Computed values

Within at 0 K, r2SCAN, CsIrPbH6 in R3m is found to have a largest component of the clamped Pockels tensor of 24.15 pm/V, a n³r^S in the optimum orientation of 247.5 pm/V and a largest clamped electro-optic figure of merit n³r/ε with ε along the field of 15.37 pm/V.
Within at 0 K, r2SCAN, LiGeBr3 in Pna2_1 is found to have a largest component of the clamped Pockels tensor of 8.86 pm/V, a largest n³r at constant strain of 53.3 pm/V and a best-direction ratio of clamped n³r to the dielectric constant along the field of 7.07 pm/V.
Ba3CaTi4O12 in I4mm was studied in at 0 K, r2SCAN, where its largest component of the clamped Pockels tensor equals 49.85 pm/V, its n³r^S in the optimum orientation equals 570.1 pm/V and its largest clamped electro-optic figure of merit n³r/ε with ε along the field equals 8.71 pm/V.
Ba3Ti3O6(BO3)2 in P31m was studied in at 0 K, r2SCAN, where its largest component of the clamped Pockels tensor equals 27.09 pm/V, its largest n³r at constant strain equals 258.9 pm/V and its best-direction ratio of clamped n³r to the dielectric constant along the field equals 11.49 pm/V.
Within at 0 K, r2SCAN+rVV10, NaNbOF4 in Cc is found to have a largest component of the clamped Pockels tensor of 35.70 pm/V, a largest n³r at constant strain of 180.3 pm/V and a best-direction ratio of clamped n³r to the dielectric constant along the field of 14.77 pm/V.
VO2F in Cc was studied in at 0 K, r2SCAN, where its largest component of the clamped Pockels tensor equals 26.11 pm/V, its n³r^S in the optimum orientation equals 252.6 pm/V and its largest clamped electro-optic figure of merit n³r/ε with ε along the field equals 24.92 pm/V.
LiSbP2Se6 in P21/c was studied in at 0 K, the Pockels tensor, where its largest component of the clamped Pockels tensor equals 0.00 pm/V, its largest clamped electro-optic figure of merit n³r/ε with ε along the field equals 0.00 pm/V and its n³r^S in the optimum orientation equals 0.0 pm/V.
KAlF4 in P-62m was studied in at 0 K, r2SCAN, where its largest component of the clamped Pockels tensor equals 2.43 pm/V, its n³r^S in the optimum orientation equals 6.2 pm/V and its largest clamped electro-optic figure of merit n³r/ε with ε along the field equals 0.62 pm/V.
NaAsTe2 in P2_1 was studied in at 0 K, r2SCAN+rVV10, where its largest component of the clamped Pockels tensor equals 17.68 pm/V, its largest n³r at constant strain equals 788.1 pm/V and its best-direction ratio of clamped n³r to the dielectric constant along the field equals 54.73 pm/V.
Within at 0 K, r2SCAN, Ba3ZrTi2O9 in Cm is found to have a largest component of the clamped Pockels tensor of 66.59 pm/V, a largest n³r at constant strain of 789.7 pm/V and a largest clamped electro-optic figure of merit n³r/ε with ε along the field of 7.90 pm/V.
KNa2HSe2 in P6_3mc was studied in at 0 K, r2SCAN, where its largest component of the clamped Pockels tensor equals 16.60 pm/V, its largest n³r at constant strain equals 140.2 pm/V and its best-direction ratio of clamped n³r to the dielectric constant along the field equals 15.87 pm/V.
Within at 0 K, r2SCAN, Na3NbSbO2(PO4)3 in Cc is found to have a largest component of the clamped Pockels tensor of 17.82 pm/V, a largest n³r at constant strain of 103.0 pm/V and a largest clamped electro-optic figure of merit n³r/ε with ε along the field of 6.26 pm/V.